Computed values

With r²SCAN, we obtain for Rh4Ga3Sn [I4/mmm] an ε2^inter(3 eV) of 12 and an ε2^inter(5 eV) of 5.3. Calculations on InRh2Zr2 [P4/mbm, No. 127] with r²SCAN yield a real part of the dielectric constant at a wavelength of 633 nm of 5.5 and a dielectric loss factor ε″ at 633 nm wavelength of 20. With r²SCAN+rVV10, we obtain for C14H20N2O3S [P-1, No. 2] a carbon 2p occupation number per atom of 2.9, a barycentre of the filled part of the C 2p band referenced to the valence band edge Ev of -4.89 eV, a hydrogen 1s occupation number per atom of 0.6, a barycentre of the filled part of the H 1s band referenced to the valence band edge Ev of -5.11 eV, an oxygen 2p occupation number per atom of 4.7 and a barycentre of the filled part of the O 2p band referenced to the valence band edge Ev of -4.16 eV. With HSE, we obtain for IrTiSr2O6 [Fm-3m, No. 225] a computed E_gap of 0.0 eV.